With PW91, we obtain for W6ReMo (P2/m, no. 10) ((1+1) SL) an atomic volume of 16 Å3/atom.
Calculations on MgCu2Sn (P63/mmc, no. 194) with DFT-PBE yield an atomic volume of 17 Å3/atom.